Calculated properties

1. lanthanum molybdenum oxide (La2Mo2O7) (Pnnm, No. 58), (010) surface, terminated by O over La, O and MoO: DFT (r2SCAN) work function 3.06 eV
2. SrLaRh4 intermetallic (F-43m, No. 216), (110) surface, terminated by 2 Rh over SrLaRh2: DFT (r2SCAN) work function 3.59 eV
3. silver gold selenide (Ag3AuSe2) (I4132, No. 214), self-localized electron: DFT (r2SCAN) (remark: no self-trapped carrier was found) E_trap 0.00 eV
4. Mg(NO3)2·2H2O (P21/c, No. 14), (001) surface, terminated by O over half a layer of O and N, from the bulk band edges: hybrid DFT (HSE06) valence band maximum below the vacuum level 9.35 eV
5. ordered Mg0.25Cd0.75S (P-43m, No. 215), N(S), in the growth that favours it most: r2SCAN+rVV10 with HSE06 band edges (remark: further charges may be stable) formation energy with the Fermi level at midgap 2.82 eV
6. GaSe (P-6m2), Se vacancy, site 2g at 0 0 0.35, in the growth that favours it most: r2SCAN+rVV10 with HSE06 band edges formation energy with the Fermi level at midgap 1.71 eV
7. ordered Mg0.75Cd0.25Te (P-43m, No. 215), (210) surface, terminated by half a layer of Mg over half a layer of Te, Mg (out of MgCd) and 2 Te, from the bulk band edges: r2SCAN+rVV10 valence band maximum below the vacuum level 6.30 eV
8. Sc2TeS2 (Immm, No. 71), (001) surface, terminated by half a layer of Te over Sc, from the bulk band edges: r2SCAN+rVV10 valence band maximum below the vacuum level 6.29 eV
9. GaSO4F (C2/c, No. 15), (11-1) surface, terminated by O over S, O and 2 O, from the bulk band edges: hybrid DFT (HSE06) electron affinity 5.26 eV
10. cubic BAs (F-43m, No. 216), H(i)–H(i) center: hybrid DFT (HSE06) association energy for Fermi level at the valence band maximum (isolated defects minus complex) 0.84 eV, association energy for Fermi level in the middle of the gap (isolated defects minus complex) 2.11 eV, association energy for Fermi level at the conduction band minimum (isolated defects minus complex) 0.40 eV, association energy for neutral defects (isolated defects minus complex) 2.11 eV
11. barium strontium oxide (BaSr2O3) (P-3m1, No. 164), V(O), site 2d at 1/3 2/3 0.82: hybrid DFT (HSE06) (remark: further charges may be stable) E(2+/+) - E_VBM 2.44 eV, E_CBM - E(2+/+) 1.72 eV, E(+/0) - E_VBM 3.96 eV, E_CBM - E(+/0) 0.20 eV
12. indium gallium zinc oxide (InGaZnO4) (P2/m, No. 10), Sn(In)–F(i) center, an ordered alloy: hybrid DFT (HSE06) (remark: Sn_In–F_i(+2) can rearrange into a lower defect; Sn_In–F_i can rearrange into a lower defect; F_i(+1) can rearrange into a lower defect; F_i can rearrange into a lower defect) association energy for Sn(In) (q = +1) + F(i) (q = +1) ⇌ (Sn(In)–F(i)) (q = +2) (isolated defects minus complex) -0.60 eV